r2SCAN+rVV10 gives a disordered solid solution of WxPt1−xSe2 (x = 0.75) (P63/mmc) (remark: The cell didn't keep the structure that is given, since its atoms lie 0.35 Å (rms) from their sites, so its values are those of a distorted form) an avg. interatomic distance for bonded W–Se pairs of 2.55 Å and an avg. interatomic distance for bonded Pt–Se pairs of 2.69 Å.
r2SCAN gives the Ir–W exchange defect in D019 WIr3 (P63/mmc) (charge: 0) an energy cost of swapping two nearby atoms of 1.57 eV.
r2SCAN with HSE06 band edges gives CaZnF4 (I41/a) (remark: only lower bounds) a depth of the n-type pinning level below EC of 1.63 eV.
r2SCAN gives SrPtGe (111) (P213) (outermost layer 3 Ge, subsurface Pt) a vacuum work function of 4.35 eV.